FeB-type HfB (Pnma): theory against experiment

Density: calculated: r2SCAN 12.17 g/cm³; PBEsol 12.39 g/cm³; PBE 12.07 g/cm³; LDA 12.7 g/cm³; r²SCAN+rVV10 12.25 g/cm³ | lab: 12.19 g/cm³ (orthorhombic)